Computed values

LAK on r2SCAN+rVV10 geometries gives γ-InSe (R3m) with Cd on 6.25% of the In sites (1.1×10²¹ cm⁻³) (bulk layered crystal, periodic array of neutral dopants, site beside 3 Se and 1 In (in its layer's lower half, along z), at the undoped r2SCAN+rVV10 lattice, site symmetry 3m, no spin-orbit coupling) (remark: not checked against measurements; another form is close in energy, and other methods may prefer it) a share of the conduction band edge on Cd of 1.0 % and a spin splitting of the conduction band edge (minority minus majority) of 0.015 eV.